DFT results

hexagonal AsK₂Na (P6₃/mmc) by r2SCAN+rVV10 → occupation n_3p per K atom 6.0, centre of gravity of the occupied K 3p states with respect to the top of the valence band -14.69 eV, occupation n_4s per As atom 1.8, centre of gravity of the occupied As 4s states with respect to the top of the valence band -8.64 eV, occupation n_4p per As atom 4.8, centre of gravity of the occupied As 4p states with respect to the top of the valence band -0.52 eV
tetragonal AlSnZn (P4/nmm) by r2SCAN → occupation n_5p per Sn atom 2.7, mean energy of the filled tin 5p states measured from the Fermi level -3.42 eV